SrCu2SiS4 (I-42m), (100) surface, 9.2 Å film
functional: PBEsol
ionisation energy: 4.90 eV

Mg-Au-Ag compound MgAu6Ag (P-6m2, hexagonal), Cd_Au (site 2 of 2), 1 out of 18
functional: r²SCAN
remark: doubtful
substitution energy: -0.10 eV

CdSn5Te6 (C2/m), Sb substituting for Sn (site 1 of 3), 1 in 15
functional: r²SCAN
lattice parameter a: 7.763 Å
lattice constant b: 13.37 Å
c lattice constant: 7.743 Å
average bond length at the dopant site (6 nearest neighbors): 3.140 Å
lattice volume change on a per-atom basis: 0.026 %

LaCoNiAs2 (Cmme)
functional: HSE12s
N(E) within ~0.4 eV of EF: 0.352 states/eV per atom

CaZnP (C2/m)
functional: PBEsol
reciprocal of the direction-averaged inverse hole effective mass: 1.101 m0
G_Hill: 31.65 GPa
Young's modulus E in the Hill approximation: 81.40 GPa
Poisson's ratio from the Hill-averaged bulk and shear moduli: 0.286
longitudinal sound speed in the polycrystalline material: 5.359 km s⁻¹

magnesium lead sulfide Mg2Pb5S7 (C2/m, monoclinic), S_Pb⁰ (site 2 of 3), 42 atoms per supercell
functional: r2SCANh
theoretical largest energy gap near the Fermi level: 0.836 eV
theoretical energy gap between occupied and unoccupied states: 0.111 eV

Yb3Si5 (P31m), Sn substituting for Si (3-fold site), 1 in 15
functional: PBEsol
N(E) within ~0.4 eV of EF: 3.416 states/eV per atom

Sc2TiO5 (Cmcm), (001) surface, 15.0 Å film
functional: vdW-DF3-opt1
EA: 4.21 eV

V-Rh-Ni-Zn compound VRhNiZn (P4mm, tetragonal), (110) facet, t_film = 7.7 Å
functional: PET-OMat-S (machine-learned potential)
E_surf: 1.92 J m⁻²

titanium oxide Ti4O5 (I4/m, tetragonal), Sb_Ti, 1 out of 16
functional: SG4
N(E) within ~0.4 eV of EF: 0.464 states/eV per atom

WSi7C8 (Pm, monoclinic), B_C (site 2 of 8), 1 out of 16
functional: HSE06
remark: doubtful: it includes the strain energy of another functional's geometry
substitution energy: 1.44 eV

cesium gallium hydride CsGaH4 (Pnma, orthorhombic), (100) facet, t_film = 9.9 Å
functional: vdW-DF-cx
remark: doubtful: it includes the strain energy of another functional's geometry
E_surf: 0.22 J m⁻²

silver germanide Ag25Ge2 (Immm, orthorhombic), dopants on nearby sites
functional: r²SCAN
remark: doubtful
N(E) within ~0.4 eV of EF: 0.225 states/eV per atom
pair interaction energy E_int (negative values indicate attraction): 0.054 eV

indium gallium aluminum antimonide In2Ga3AlSb6 (Pm, monoclinic), Sb_i⁰, 24 atoms per supercell
functional: HSE06
theoretical energy gap between occupied and unoccupied states: 0.000 eV

barium lead vanadium oxide BaPbVO4 (Cmcm, orthorhombic)
functional: r²SCAN
magnetization M: 0.14 μB/atom

lanthanum iron tin oxide La2FeSnO6 (R-3, rhombohedral), Y_La, 1 out of 6
functional: HSE06
remark: not the ground state; doubtful
theoretical largest energy gap near the Fermi level: 2.697 eV

ScIn4GaN6 (Cm), neutral Sc-on-In antisite (site 3 of 4), 36-atom cell, from the pure elements
functional: PBEsol
ΔEf: -3.50 eV

ordered Cs0.5Rb0.5Hg (P-1, triclinic)
functional: PET-MAD-S 1.6 (machine-learned potential)
bulk elastic modulus: 9 GPa

barium palladium copper antimonide Ba2PdCu3Sb4 (P-4m2, tetragonal), Vac_Ba⁰, 30 atoms per supercell
functional: r2SCAN+SOC
N(E) within ~0.4 eV of EF: 0.429 states/eV per atom

Mg-Y-Sc compound MgYSc4 (P4/mmm, tetragonal), (101) facet, t_film = 9.6 Å
functional: HSE06
N(E) within ~0.2 eV of EF: 1.011 states/eV per atom

cadmium mercury telluride Cd2HgTe3 (C2, monoclinic), vanadium replacing Cd, dopant: V, 5.56%
functional: HSE06
remark: doubtful
theoretical largest energy gap near the Fermi level: 1.249 eV
theoretical energy gap between occupied and unoccupied states: 1.249 eV

As2Te2S (C2/m, monoclinic)
functional: rev-vdW-DF2
energy of mixing ΔE_mix (reference states: As2Te3 and As2S3, both in space group C2/m): 41.56 meV/atom

GaP (P42/mnm), (100) surface, 13.3 Å film
functional: SevenNet-l3i5+D3(BJ) (machine-learned potential)
E_surf: 0.65 J m⁻²
experimental value: GaP (F-43m): surface energy = 2.6 J/m² (single crystal, (100) face, indentation bend fracture)

Mg-Zr-Rh-Zn compound MgZrRhZn (F-43m, cubic), Vac_Zn⁰, 32 atoms per supercell
functional: PBEsol
N(E) within ~0.4 eV of EF: 0.704 states/eV per atom